Simulation summary

- reaction cyclo[C(CH(CH3)2)CH(O)CHC(CH3)CHCH]* → cymene* + O* on Ru(0001), cymene: p-cymene: harmonic transition-state theory on rev-vdW-DF2 (remark: this method missed its lab check on barriers) log10 of the rate constant of the forward reaction in s⁻¹ at 200 °C 6.9, log10 of the rate constant of the forward reaction in s⁻¹ at 300 °C 8.1, log10 of the rate constant of the forward reaction in s⁻¹ at 400 °C 8.9, common logarithm of the rate constant of the back reaction in s⁻¹ per site, at 300 °C and unit coverages -5.3
- the reaction MoF5* → MoF4* + F* on Mo(110): harmonic transition-state theory on RPBE//rev-vdW-DF2 (remark: it probably has a faster way to split) log10 of the rate constant of the forward reaction in s⁻¹ at 200 °C 10.9, log10 of the rate constant of the forward reaction in s⁻¹ at 300 °C 11.1, log10 of the rate constant of the forward reaction in s⁻¹ at 400 °C 11.3, common logarithm of the rate constant of the back reaction in s⁻¹ per site, at 300 °C and unit coverages 7.1, log10 of the reactive uptake coefficient per gas-surface collision at T = 300 °C 0.0